DFT results

crystal  space group  method  states at Fermi level with spin-orbit coupling [per eV per atom]
MoNiPdPt  P4mm, no. 99  DFT-r2SCAN  0.71
AgAu$_{3}$Zn$_{5}$  P6$_{3}$/mcm, no. 193  DFT-r2SCAN  0.18